First-principles data

Task: estimate the HSE06 on r²SCAN geometries result for an O atom (bonded to 2 Ga and 1 Zn; 3.67 Å from the defect) at an O vacancy holding one H (charge -1; as H on metal; the missing O was bonded to 2 Ga and 2 Zn; nearest metals Zn at 2.0 Å, Ga at 2.0 Å, Zn at 2.0 Å, Ga at 2.4 Å and Zn at 3.3 Å) in am-InGaZnO4 (remark: such values missed their lab check; a learned potential made the glass; metals trap two of the electrons, and in HSE06 such forms are almost never as stable as charge +1).
Answer: NQCC C_Q for ¹⁷O 4.71 MHz

Task: estimate the PBEsol result for the band of the antisymmetric deformation of SiH3 bonded to O (2 modes per cell) at the reacting site after the step Hf-O-H* + SiH3(NiPr2) → Hf-O-SiH3* + HNiPr2 (earlier: HfCl4 binds at O-H and loses Cl as HCl, then H2O replaces the grafted group's Cl with OH, releasing HCl (three times)) on hydroxylated α-cristobalite SiO2(101) (single silanols, 4.9 OH/nm²) (simulation cell of 1.6 nm²) (remark: not checked against measurements; the product may have lower forms).
Answer: IR intensity per cell with the field normal to the surface 8.7 km/mol